Pt₃Pd₅ in Cmm2, +1% equibiaxial strain in (001) by DFT-PBEsol -> density of states within about 0.2 eV of the Fermi level 1.977 states/eV per atom, energy relative to the unstrained cell 2.871 meV/atom, mean in-plane stress, positive in tension 3.178 GPa
SnPbGe₂ in P-4m2, [100] axis strained uniaxially by +0.75% by DFT (LDA) -> density of states within about 0.2 eV of the Fermi level 0.067 states/eV per atom, energy relative to the unstrained cell 0.366 meV/atom, uniaxial stress, positive in tension 0.563 GPa
MnFeNi6 in P4/mmm, -3.6% biaxial strain in the (001) plane, other dimensions held by DFT (LDA) -> density of states within about 0.2 eV of the Fermi level 0.936 states/eV per atom, spin polarisation near the Fermi level -5.41 %, largest spin moment on one atom 2.704 μB
Ni2Ge in P63/mmc by DFT-r2SCAN -> density of states within about 0.2 eV of the Fermi level 0.587 states/eV per atom
AlPTe₄ in I222 by DFT-r2SCAN -> density of states within about 0.2 eV of the Fermi level 0.124 states/eV per atom
Sr₂LuIn in Fm-3m, with the lattice vectors of Sr₂LaIn by DFT-PBE -> density of states within about 0.2 eV of the Fermi level 0.570 states/eV per atom, mean Fermi velocity 3.638 10⁵ m/s
alpha-Sr₂VO₄ by DFT-PBE -> density of states within about 0.2 eV of the Fermi level 0.339 states/eV per atom, spin polarisation near the Fermi level 83.43 %, largest spin moment on one atom 0.768 μB
CaCdO₂ in P4/mmm by DFT-r2SCAN -> density of states within about 0.2 eV of the Fermi level 0.061 states/eV per atom, elastic constant C11 264.1 GPa, elastic constant C12 176.9 GPa, elastic constant C13 0.61 GPa, elastic constant C33 159.4 GPa, elastic constant C44 -4.18 GPa
Ga5AsSb4 in P4/mmm by DFT (LDA) -> density of states within about 0.2 eV of the Fermi level 0.494 states/eV per atom
NbZrCN in R3m, on the lattice of HfZrCN by DFT-PBEsol -> density of states within about 0.2 eV of the Fermi level 0.349 states/eV per atom, mean Fermi velocity 6.432 10⁵ m/s
Ti4Ta2CN in P-3m1 by DFT-r2SCAN -> density of states within about 0.2 eV of the Fermi level 0.944 states/eV per atom
La2NiLiSb4 in P-4m2, +2% biaxial strain in the (100) plane by DFT-PBE -> density of states within about 0.2 eV of the Fermi level 0.451 states/eV per atom, energy relative to the unstrained cell 6.951 meV/atom, mean in-plane stress, positive in tension 2.113 GPa
HfReS2Se2 in P-6m2 by PBE+D3(BJ) -> density of states within about 0.2 eV of the Fermi level 0.421 states/eV per atom
RuPt in P4/mmm by DFT (LDA) -> density of states within about 0.2 eV of the Fermi level 1.295 states/eV per atom, mean Fermi velocity 4.987 10⁵ m/s
ordered NiIn₀.₅Al₁.₅ in Fmm2 by DFT-PBEsol -> density of states within about 0.2 eV of the Fermi level 0.433 states/eV per atom
Ruddlesden-Popper La₂CoO₄ in I4/mmm, +2% axial strain along [100] at fixed cross-section by DFT-PBE -> density of states within about 0.2 eV of the Fermi level 0.448 states/eV per atom, largest spin moment on one atom 1.812 μB; vs observed: unstrained La2CoO4 (phase not stated): ordered moment 2.9 μB (single crystal, for Co, same in both magnetic phases, not corrected for zero-point reduction, neutron diffraction)